{"formula": "Al1 Co2 Ge1 Mn2 Ti2", "sg": "P-4m2", "xc": "r²SCAN", "remark": "doubtful", "calculated bandgap [eV]": 0.0}
{"formula": "Ga2 In4 S1 Se5", "sg": "P3m1", "case": "at 2 GPa", "xc": "vdW-DF", "directional harmonic mean hole mass ⟨1/m_h*⟩⁻¹ [m₀]": 0.183}
{"formula": "Cu1 In2 Pd3", "sg": "P3m1", "xc": "SevenNet-0 (machine-learned potential)", "lowest zone-center optical phonon frequency (negative if imaginary) [cm-1]": 43.57}
{"formula": "Na5AuCl4", "sg": "C2/m", "xc": "PET-OMAD-S+D3(BJ) (machine-learned potential)", "compression modulus [GPa]": 27}
{"formula": "K3Ag2AuAs2", "sg": "P21/m", "xc": "GGA-PBEsol", "formation energy per atom [eV per atom]": -0.4}
{"formula": "Bi2 Ga1 S6 Sb1", "sg": "R3m", "xc": "HISS+SOC", "calculated bandgap [eV]": 0.8}
{"formula": "Hg1 Mg3 S4", "sg": "P-43m", "xc": "SCAN", "calculated bandgap [eV]": 2.4}
{"formula": "Ge1 O6 Ta1 Y1", "sg": "P312", "xc": "mBJ", "electron band mass [m₀]": 0.97}
{"formula": "Sc6SnGeS4", "sg": "C2/m", "case": "+1% uniaxial strain along [010]", "xc": "r²SCAN", "longest Ge–neighbour distance in the first coordination sphere [Å]": 2.749, "average strain perpendicular to the loading direction [%]": -0.298}
{"formula": "Co4 Fe4 Ga4 Nb1 Ta3", "sg": "P-43m", "case": "+3% biaxial strain in the (111) plane, other dimensions held", "xc": "GGA-PBEsol", "density of states N(E) averaged over approximately E_F ± 0.4 eV [states/eV per atom]": 0.645, "spin polarization near the Fermi level [%]": 47.71, "maximum local spin moment [Bohr magnetons]": 0.617, "avg. in-plane stress (+ = tension) [GPa]": 14.01}
{"formula": "Al1 Mn2 Zn1", "sg": "P4/mmm", "xc": "WC", "calculated bandgap [eV]": 0.0}
{"formula": "Ag2 Cu2 Rh3", "sg": "I4mm", "xc": "GGA-PBEsol", "magnetic moment [μB per atom]": 0.0}